[PBEsol] InGa3AlAs5 (Imm2), Imm2 order with 40% unlike pairs: lattice constant a = 4.063 Å, unit cell dimension b = 4.063 Å, c-axis length = 28.82 Å, D_calc = 5.065 g/cm3, mean NN distance = 2.476 Å
[PBE] L10 CuNi: lattice constant a = 2.504 Å, c-axis length = 3.607 Å, D_calc = 8.977 g/cm3, mean NN distance = 2.504 Å, d_min(Ni–first shell) = 2.504 Å, maximum first-shell Ni–neighbour separation r_max = 2.527 Å
[PBEsol] Cs2YAsSe (P-6m2), +2.4% uniaxial strain along [11-20]: lattice constant a = 4.673 Å, D_calc = 3.972 g/cm3, mean NN distance = 3.107 Å, d_min(As–first shell) = 2.728 Å, maximum first-shell As–neighbour separation r_max = 2.733 Å, average transverse strain = -1.281 %
[PBE] Al2Ni3Sb2 (Cm, No. 8): lattice constant a = 11.76 Å, unit cell dimension b = 3.940 Å, c-axis length = 5.096 Å, D_calc = 6.912 g/cm3, mean NN distance = 2.500 Å, cell angle beta (conventional cell) = 105.4 deg
[r2SCAN] Zn3CdMg2O6 (Cm, No. 8): lattice constant a = 11.97 Å, unit cell dimension b = 3.306 Å, c-axis length = 7.836 Å, D_calc = 5.010 g/cm3, mean NN distance = 1.984 Å, cell angle beta (conventional cell) = 104.4 deg
[PBEsol] KSbO3 (Pnma, No. 62), biaxially strained by +1.2% in the (100) plane: lattice constant a = 5.592 Å, unit cell dimension b = 8.061 Å, c-axis length = 5.708 Å, D_calc = 5.392 g/cm3, mean NN distance = 2.145 Å, d_min(Sb–first shell) = 2.001 Å
[PBE] Ag3IBr2 (P-3m1, No. 164): lattice constant a = 4.225 Å, c-axis length = 10.22 Å, D_calc = 6.412 g/cm3, mean NN distance = 2.960 Å
[PBE] hexagonal close-packed Ir: lattice constant a = 2.748 Å, c-axis length = 4.445 Å, D_calc = 21.96 g/cm3, mean NN distance = 2.731 Å, d_min(Ir–first shell) = 2.731 Å, maximum first-shell Ir–neighbour separation r_max = 2.748 Å [measured: Ir (cubic, Fm-3m): density = 22.5 g/cm³]
[PBEsol] Nb3CaBa2O9 (Cmmm, No. 65), -1% uniaxial deformation along [100]: lattice constant a = 5.672 Å, unit cell dimension b = 17.21 Å, c-axis length = 4.045 Å, D_calc = 6.204 g/cm3, mean NN distance = 2.178 Å, d_min(Ba–first shell) = 2.836 Å
[PBEsol] alpha-Si3N4 (P31c, No. 159): lattice constant a = 7.771 Å, c-axis length = 5.633 Å, D_calc = 3.163 g/cm3, mean NN distance = 1.731 Å, d_min(Si–first shell) = 1.726 Å, maximum first-shell Si–neighbour separation r_max = 1.753 Å [measured: a = 7.759, c = 5.613 Å (α), density = 3.2 g/cm³ (α, 300 K)]
[PBE] CoCuSbP (P3m1), +1% biaxial strain in the (11-20) plane: lattice constant a = 3.709 Å, c-axis length = 5.481 Å, D_calc = 7.073 g/cm3, mean NN distance = 2.377 Å, d_min(Co–first shell) = 2.269 Å, maximum first-shell Co–neighbour separation r_max = 2.595 Å
[PBE] VBi6P4 (P63mc): lattice constant a = 11.38 Å, c-axis length = 5.907 Å
[PBE+U] PtMnRbF5 (Imma, No. 74): lattice constant a = 6.605 Å, unit cell dimension b = 7.703 Å, c-axis length = 10.82 Å
[r2SCAN] Sn2CuAg5 (Pm, No. 6): lattice constant a = 7.891 Å, unit cell dimension b = 4.683 Å, c-axis length = 7.906 Å, D_calc = 9.636 g/cm3, mean NN distance = 2.869 Å, cell angle beta (conventional cell) = 97.54 deg
[PBE] ordered MnSe0.75Te0.25 (Pmm2, No. 25), -1.2% uniaxial deformation along [100]: lattice constant a = 3.811 Å, unit cell dimension b = 6.253 Å, c-axis length = 6.710 Å, D_calc = 6.068 g/cm3, mean NN distance = 2.672 Å, d_min(Mn–first shell) = 2.642 Å
[PBE] tetragonal TiPbO3 (P4mm, No. 99), +1.5% uniaxial deformation along [110]: lattice constant a = 3.872 Å, c-axis length = 4.678 Å, D_calc = 7.174 g/cm3, mean NN distance = 1.996 Å, d_min(Ti–first shell) = 1.745 Å, maximum first-shell Ti–neighbour separation r_max = 1.745 Å [measured: unstrained TiPbO3 (macedonite, tetragonal, P4mm): density = 7.82 g/cm³ (natural mineral); unstrained TiPbO3 (tetragonal perovskite type, P4mm): a = 3.896, c = 4.136 Å]